{"formula": "SiH* → H* + Si* on SiCl-precovered Rh(111) (7.0 SiCl/nm²)", "case": "1.01 nm² cell", "xc": "optB88-vdW//rev-vdW-DF2", "remark": "the same calculation in rev-vdW-DF2 missed its lab check on clean surfaces' barriers; the barrier may be too high, as the path starts above the reactants' lowest state; the layer rearranges into a higher form than its reference, and a lower one may exist; the clean surface's value is doubtful", "energy of the transition state less that on the clean surface, both relative to the gas [eV]": 0.52}